Computed values

r2SCAN50 gives RbTaSCl4 (space group C2) (+2% biaxial strain in the (010) plane) a calculated minimum direct band gap of 6.381 eV.
revTPSS gives hexagonal HfZrB4 (space group P6/mmm) a formation energy per atom of -1.12 eV per atom.
DFT-PBEsol gives trigonal SnSi6C (space group P3m1) (at 10 GPa) a DOS within ~0.2 eV of E_F of 0.213 states/eV per atom.
EAM (force field) gives rhombohedral WAl5 (space group R32) (+3.6% uniaxial strain along [1-100]) (remark: doubtful: it relaxed to a cell whose proportions differ from the given one's by over 8%) a lowest zone-centre optic mode frequency (negative when imaginary) of 57.50 1/cm.
DFT-r2SCAN gives Be2Ge2P3Sb (space group C2) a crystal density of 4.081 g/cc, a mean NN distance of 2.247 Å, a unit cell dimension a of 11.97 Å, a unit cell dimension b of 5.355 Å, a unit-cell parameter c of 5.360 Å and a lattice angle β of the conventional cell of 116.5 °.
PET-OMat-S (machine-learned potential) predicts that Au5Tl (space group Cmmm) (remark: doubtful: it relaxed to a cell whose proportions differ from the given one's by over 8%) has a formation energy per atom of 0.05 eV per atom.
DFT-r2SCAN predicts that hexagonal AuZn5 (space group P-62m) has a unit cell dimension a of 4.786 Å, a unit-cell parameter c of 4.386 Å, a crystal density of 9.996 g/cc and a mean NN distance of 2.707 Å.
revTPSS predicts that orthorhombic W2Cr3Mo (space group Amm2) (remark: doubtful: it includes the strain energy of another functional's geometry) has an excess enthalpy over a mechanical mixture of I4/mmm WCr2 and I4/mmm WMo2 of 42.03 meV per atom.
DFT-r2SCAN gives rhombohedral CaYAsS (space group R3m) a calculated minimum direct band gap of 1.428 eV.
PET-MAD-S 1.6 (machine-learned potential) gives cubic RhAsS (space group P2_13) a formation energy per atom of -0.75 eV per atom.
DFT (LDA) predicts that Sc2PtPd (space group Fm-3m) has a volume per atom of 16.8 A^3/atom.
DFT-PBEsol gives monoclinic SrLuAgSe3 (space group C2/m) a volume per atom of 24.6 A^3/atom.
DFT-r2SCAN predicts that rhombohedral In3AlSb4 (space group R3m) has a crystal density of 5.287 g/cc, a mean NN distance of 2.771 Å, a unit cell dimension a of 4.567 Å, a unit-cell parameter c of 44.77 Å and a mean bond length between the Sb site and its 4 nearest neighbours of 2.798 Å.
DFT-r2SCAN gives rhombohedral V2CGa (space group R-3m) a crystal density of 6.403 g/cc, a mean NN distance of 2.185 Å, a unit cell dimension a of 2.919 Å, a unit-cell parameter c of 19.36 Å and a mean bond length between the Ga site and its 12 nearest neighbours of 2.821 Å. Experiment gives V2CGa (P63/mmc) a density of 6.39 g/cm³ (theoretical density from lattice parameters).
DFT-HSE06 predicts that tetragonal B5N4P (space group I-4) (+1.6% uniaxial strain along [001]) has a calculated VBM–CBM gap of 4.22 eV.
rVV10 predicts that trigonal PtSnTe3S (space group P3m1) (-1% uniaxial strain along [11-20]) has a lowest zone-centre optic mode frequency (negative when imaginary) of 31.59 1/cm.